HgMn3SeTe3 in P3m1, #156 (on the lattice of HgZn3SeTe3) was studied in DFT-PBEsol, where its min. optical phonon freq. at Γ (imag. as negative) equals 15.59 1/cm.
YBS3 in C2/m (+1.5% biaxial strain in the (001) plane) was studied in hybrid DFT (HSE06), where its min. optical phonon freq. at Γ (imag. as negative) equals 103.2 1/cm.
Ca2LaSi6 in P6/mmm, #191 was studied in DFT-PBEsol, where its min. optical phonon freq. at Γ (imag. as negative) equals 77.87 1/cm.
GeSb2Te4 in R3m, #160 (+0.75% shear strain between [1-100] and [0001]) was studied in r²SCAN+rVV10, where its min. optical phonon freq. at Γ (imag. as negative) equals 35.22 1/cm.
Na3TeF in Pm-3m, #221 (+1.2% uniaxial strain along [111]) was studied in DFT (r2SCAN), where its min. optical phonon freq. at Γ (imag. as negative) equals 106.6 1/cm, its mean electronic dielectric constant ε∞ equals 3.697, its polarization-averaged long-wavelength refractive index equals 1.923 and its ne − no equals 0.009.
Within DFT-PBEsol, Hg4MgS4Te in Imm2 is found to have a min. optical phonon freq. at Γ (imag. as negative) of 11.44 1/cm.
Within GAM, Cs5AuO2Te in P4/mmm, #123 is found to have a min. optical phonon freq. at Γ (imag. as negative) of 23.79 1/cm.
Ti2ZrNi4Sb4 in I-42m, #121 (+1.5% shear strain between [100] and [001]) was studied in hybrid DFT (HSE06), where its min. optical phonon freq. at Γ (imag. as negative) equals 102.8 1/cm.
Sr3AsBr3 in Pm-3m, #221 (on the lattice of Sr3SbBr3) was studied in HISS, where its min. optical phonon freq. at Γ (imag. as negative) equals 41.18 1/cm.
Within DFT (r2SCAN), ZnTiGa2 in P4/mmm, #123 (on the lattice of MgTiGa2) is found to have a min. optical phonon freq. at Γ (imag. as negative) of 126.2 1/cm.
Within DFT-PBEsol, Mg4HgSTe4 in R3m, #160 is found to have a min. optical phonon freq. at Γ (imag. as negative) of 18.54 1/cm.
Within DFT-PBEsol, SrMgTi2N4 in P4mm, #99 is found to have a min. optical phonon freq. at Γ (imag. as negative) of -195.3 1/cm.